DFT results

With r2SCAN on HSE06 geometries, we obtain for substitutional Sn on the Hf site complexed with substitutional S on the O site in monoclinic HfO2 (charge -1, spin 1/2, on the O site with 3 Hf at a mean 2.08 Å, about C1 symmetry, nucleus: O with 3 Hf at 2.07 to 2.12 Å, 5.01 Å from the atom with the most spin) (remark: this charge is never the stable one) an integrated spin magnetization in the atom's Voronoi volume of 0.028 electrons.